Simulation summary

Formula  Method  Remark  Standard deviation over sites of the Fermi level, counted upwards from the conduction band minimum, at which the ion takes two electrons and parts into a neutral O vacancy and a distant ion (charge +1) [eV]
F_O in amorphous In-Ga-Zn-O (In:Ga:Zn = 1:2:1)  HISS  a learned potential made the glass; not checked against measurements; the sites that gave a value needn't be typical  0.26
single Cl-for-O substitution in an amorphous InGaZnO4 model obtained by cooling at 270 K ps⁻¹  DD-PBE0  a learned potential made the glass; not checked against measurements  0.39
substitutional Cl on the O site in amorphous In-Zn-O (In:Zn = 1:1)  HSE06 hybrid DFT  a learned potential made the glass; not checked against measurements; the sites that gave a value needn't be typical; some of the neutral vacancies are shallow in r2SCAN, and may ionise in a larger cell  0.19